DFT results

Calculations on Na3HF2 (space group C2/m) with PET-OMat-S (machine-learned potential) yield a volume of 13.2 Å³/atom.
With PBEsol, we obtain for LaRu3B2 (space group P6/mmm) a bulk modulus of 229 GPa.